r²SCAN+rVV10 predicts that tetrakis(tert-butoxo)hafnium adsorbed on a full inhibitor layer of trimethoxy(propyl)silane (bound by Si(nPr)(OMe)3 → SiC6H15O3* + ½ H2; 1.9 per nm²), less one molecule per cell, on bare Ru(0001) (1.57 nm² cell) has a shortest H–Ru distance between the molecule and the surface (H in the molecule, Ru in the surface) of 2.45 Å, a z(Hf, precursor) − z(top heavy atom, undisturbed layer) of 1.5 Å and an adsorbate net charge from Bader analysis of -0.10 e.